crystal, space group, method, calculated gap at the face [eV]
monoclinic ordered ZnGe0.5Si0.5N2, "P21, #4", a search for surface states (r²SCAN), 2.60